First-principles data

When the aqueous cleavage of the Si-O bond of Si(OH)2F-OH by two HF (3 further explicit waters, etchant at 1 mol/L, its parts already together, associative path) is calculated with PBE0-D3(BJ)/SMD//B3LYP-D4 (remark: this method missed its lab check), the Gibbs energy of the reactant complex relative to the separated reactants (25 °C) is 14.5 kJ/mol, the Gibbs energy of the first transition state relative to the separated reactants (Si-F forms and 4 H transfers, 25 °C) is 46.5 kJ/mol, the Gibbs energy of the intermediate relative to the separated reactants (adduct, 25 °C) is 17.4 kJ/mol, the Gibbs energy of the second transition state relative to the separated reactants (Si-O breaks, 25 °C) is 30.3 kJ/mol and the Gibbs energy of the product complex relative to the separated reactants (25 °C) is -5.5 kJ/mol.

When the oxidation of the Ge–Ge bond in the Ge model cluster Ge(GeH3)3-GeH3 by aqueous H2SO5 (concerted oxidation pathway, 3 extra explicit waters, 1 mol L⁻¹ pre-associated etchant) is calculated with r²SCAN-D4/SMD//B3LYP-D4 (remark: this method missed its lab check), the Gibbs energy of the reactant complex relative to the separated reactants (25 °C) is 29.6 kJ/mol, the Gibbs energy of the transition state relative to the separated reactants (2 Ge-O bonds form, Ge-Ge breaks, O-O breaks and 2 H transfers, 25 °C) is 95.8 kJ/mol and the Gibbs energy of the product complex relative to the separated reactants (25 °C) is -330.4 kJ/mol.

When the aqueous oxidation of the Si-Si bond of SiH(OH)2-SiH3 (a cluster model of silicon) by H2O2 with HCl (3 further explicit waters, etchant at 1 mol/L, its parts already together, multistep oxidation) is calculated with ωB97M-V/C-PCM//B3LYP-D4 (remark: this method missed its lab check), the Gibbs energy of the reactant complex relative to the separated reactants (25 °C) is 10.1 kJ/mol, the Gibbs energy of the first transition state relative to the separated reactants (Si-O forms and 2 H transfers, 25 °C) is 49.2 kJ/mol, the Gibbs energy of the intermediate relative to the separated reactants (adduct, 25 °C) is 35.1 kJ/mol, the Gibbs energy of the second transition state relative to the separated reactants (Si-O forms, Si-Si breaks, O-O breaks and H transfer, 25 °C) is 89.2 kJ/mol and the Gibbs energy of the product complex relative to the separated reactants (25 °C) is -549.0 kJ/mol.

We ran ωB97M-V/C-PCM//B3LYP-D4 on Ga–O bond scission in GaF2(H2O)-OGa(OH)2(H2O), a molecular model of Ga2O3, via acidic hydrolysis with H3O⁺ in water (hydrolysis reaction, 3 additional explicit waters, etchant concentration 1 mol/L) (remark: this method missed its lab check; includes the metal's uptake of water; the metal may hold too few waters; forms with a further bridge, which can be much lower, were left out) and found that its Gibbs energy of the reactant complex relative to the separated reactants (25 °C) is -40.3 kJ/mol and its Gibbs energy of the product complex relative to the separated reactants (25 °C) is -33.3 kJ/mol.

When aqueous Ga-O scission with F⁻ as the etching species (GaF2(H2O)-OGa(OH)2(H2O) cluster for Ga2O3) (with 3 extra explicit water molecules and 1 M etchant, route where the new group first attaches to the metal) is calculated with r²SCAN-D4/SMD//B3LYP-D4 (remark: this method missed its lab check; includes the metal's uptake of water; the metal may hold too few waters; forms with a further bridge, which can be much lower, were left out), the Gibbs energy of the reactant complex relative to the separated reactants (25 °C) is -40.1 kJ/mol, the Gibbs energy of the intermediate relative to the separated reactants (with the bond whole and a new group other than water on the metal, 25 °C) is -50.2 kJ/mol and the Gibbs energy of the product complex relative to the separated reactants (25 °C) is -42.6 kJ/mol.

When Si(CH3)(NH2)2-NHSiH3 + NH4⁺/F⁻ (aqueous Si–N cleavage, SiCN cluster model) (3 additional explicit water molecules, 1 M preassociated etchant, associative pathway) is calculated with r²SCAN-D4/SMD//B3LYP-D4 (remark: this method missed its lab check), the Gibbs energy of the reactant complex relative to the separated reactants (25 °C) is 10.8 kJ/mol, the Gibbs energy of the first transition state relative to the separated reactants (Si-F forms, 25 °C) is 36.9 kJ/mol, the Gibbs energy of the first intermediate relative to the separated reactants (adduct, 25 °C) is -9.9 kJ/mol, the Gibbs energy of the second intermediate relative to the separated reactants (adduct, 25 °C) is 45.1 kJ/mol, the Gibbs energy of the third transition state relative to the separated reactants (H transfer, 25 °C) is 42.5 kJ/mol and the Gibbs energy of the third intermediate relative to the separated reactants (adduct, 25 °C) is 25.3 kJ/mol.

When Si-H bond scission in Si(SiH3)(OH)2-H by HF2⁻ and NH4⁺ in aqueous solution (model of silicon) (3 additional explicit water molecules, 1 M preassociated etchant, associative pathway) is calculated with DLPNO-CCSD(T)/CBS//B3LYP-D4 plus ωB97M-V/SMD solvation (remark: this method missed its lab check), the Gibbs energy of the reactant complex relative to the separated reactants (25 °C) is 18.9 kJ/mol, the Gibbs energy of the first transition state relative to the separated reactants (Si-F forms, 25 °C) is 59.6 kJ/mol, the Gibbs energy of the intermediate relative to the separated reactants (adduct, 25 °C) is 37.0 kJ/mol, the Gibbs energy of the second transition state relative to the separated reactants (Si-H breaks and 2 H transfers, 25 °C) is 73.9 kJ/mol and the Gibbs energy of the product complex relative to the separated reactants (25 °C) is -83.8 kJ/mol.

We ran ωB97M-V/C-PCM//B3LYP-D4 on the aqueous oxidation of the Si-Si bond of SiH(OSiH3)(SiH3)-SiH3 (a cluster model of silicon's native oxide) by ClO⁻ (concerted oxidation with 3 additional explicit waters, etchant concentration 1 mol L⁻¹) (remark: this method missed its lab check) and found that its Gibbs energy of the reactant complex relative to the separated reactants (25 °C) is 38.2 kJ/mol, its Gibbs energy of the transition state relative to the separated reactants (2 Si-O bonds form, Si-Si breaks and O-Cl breaks, 25 °C) is 40.9 kJ/mol and its Gibbs energy of the product complex relative to the separated reactants (25 °C) is -481.6 kJ/mol.

When Si–N bond scission by NH4⁺/HF2⁻ in water for the Si(NHSiH3)2(NH2)-NH2 cluster model of silicon nitride (3 additional explicit water molecules, 1 M preassociated etchant, associative pathway) is calculated with LC-ωPBE-D3(BJ)/SMD//B3LYP-D4 (remark: this method missed its lab check), the Gibbs energy of the reactant complex relative to the separated reactants (25 °C) is 9.7 kJ/mol, the Gibbs energy of the first transition state relative to the separated reactants (Si-F forms, 25 °C) is 22.1 kJ/mol, the Gibbs energy of the intermediate relative to the separated reactants (adduct, 25 °C) is -35.8 kJ/mol, the Gibbs energy of the second transition state relative to the separated reactants (Si-N breaks, 25 °C) is -8.0 kJ/mol and the Gibbs energy of the product complex relative to the separated reactants (25 °C) is -67.0 kJ/mol.

When H3PO4-induced splitting of AlF2(H2O)-OAl(OH)2(H2O) (Al2O3 model cluster) at its Al–O bond under aqueous conditions (with 3 extra explicit water molecules and 1 M etchant, route where the new group first attaches to the metal) is calculated with r²SCAN-D4/SMD//B3LYP-D4 (remark: this method missed its lab check; includes the metal's uptake of water; the metal may hold too few waters; forms with a further bridge, which can be much lower, were left out), the Gibbs energy of the reactant complex relative to the separated reactants (25 °C) is -59.5 kJ/mol, the Gibbs energy of the first transition state relative to the separated reactants (Al-O forms, 25 °C) is -28.7 kJ/mol, the Gibbs energy of the intermediate relative to the separated reactants (with the bond whole and a new group other than water on the metal, 25 °C) is -67.0 kJ/mol, the Gibbs energy of the second transition state relative to the separated reactants (Al-O breaks, 25 °C) is -28.6 kJ/mol and the Gibbs energy of the product complex relative to the separated reactants (25 °C) is -62.6 kJ/mol.

When acid hydrolysis of the Si–H bond in SiH3-H by aqueous H3O⁺ (adduct-free direct pathway, 1 M etchant, 3 added explicit waters) is calculated with ωB97M-V/C-PCM//B3LYP-D4 (remark: this method missed its lab check; probably too high, as the hydronium must stay beside the bond), the Gibbs energy of the reactant complex relative to the separated reactants (25 °C) is 37.4 kJ/mol, the Gibbs energy of the transition state relative to the separated reactants (Si-O forms, Si-H breaks and 3 H transfers, 25 °C) is 128.6 kJ/mol and the Gibbs energy of the product complex relative to the separated reactants (25 °C) is -15.6 kJ/mol.

When the aqueous oxidation of the Si-B bond of SiH2(OH)-BH3⁻ (a cluster model of boron-doped silicon) by H2SO5 (3 further explicit waters, etchant at 1 mol/L, its parts already together, multistep oxidation) is calculated with PBE0-D3(BJ)/SMD//B3LYP-D4 (remark: this method missed its lab check), the Gibbs energy of the reactant complex relative to the separated reactants (25 °C) is 3.1 kJ/mol, the Gibbs energy of the first transition state relative to the separated reactants (H transfer, 25 °C) is 60.6 kJ/mol, the Gibbs energy of the first intermediate relative to the separated reactants (with the bond whole, 25 °C) is -11.8 kJ/mol, the Gibbs energy of the second transition state relative to the separated reactants (Si-O forms and H transfer, 25 °C) is 1.7 kJ/mol, the Gibbs energy of the second intermediate relative to the separated reactants (adduct, 25 °C) is -0.1 kJ/mol and the Gibbs energy of the third intermediate relative to the separated reactants (adduct, 25 °C) is -1.5 kJ/mol.